Computed values

| Compound | Space group | Case | Functional | Calculated signed gap of the bands employed (below zero for overlapping bands) [eV] |
|---|---|---|---|---|
| ordered AuBr0.5Cl0.5 | #109 | temperature: 300, doping: 19 | r²SCAN's bands with HSE06's correction to the gap (without spin-orbit coupling) | 2.27 |
| AuKTe | #63 | temperature: 600, doping: 20 | r²SCAN's bands with HSE06's correction to the gap (without spin-orbit coupling) | 1.54 |